Calculated properties

Co₄Ga₅Mn (space group P4/mmm, no. 123); r2SCAN meta-GGA; elastic constant (C11) 208 GPa; elastic constant (C12) 126 GPa; elastic constant (C13) 124 GPa; elastic constant (C33) 218 GPa; elastic constant (C44) 107 GPa; elastic constant (C66) 114 GPa
lithium disilicate (space group Pbcn, no. 60); r2SCAN meta-GGA; field gradient Vzz (Li) -0.152 ×10²¹ V/m²; field gradient's asymmetry (Li) 0.87; quadrupole coupling size (Li) 0.147 MHz; highest NQR line (Li) 0.082 MHz; field gradient Vzz (Si) -3.68 ×10²¹ V/m²; field gradient's asymmetry (Si) 0.20